First-principles data

r2SCAN meta-GGA run on the (22-47) twin boundary in WC-type TaN (remark: not checked against measurements; a lower structure may exist) finished: grain boundary energy = 3.047 J/m²